Computed values

| Crystal | Symmetry | Theory | Result |
|---|---|---|---|
| Br6 Cd2 Zn1 | P-31m, No. 162 | r2SCAN | shear modulus 7 GPa; Young's modulus 18 GPa |
| Al2 As2 Ca1 Si2 | R-3m, No. 166 | r2SCAN | ρ_calc 3.20 g cm⁻³; formation energy with respect to competing phases 10 meV atom⁻¹; atomization energy per atom 4.08 eV atom⁻¹ |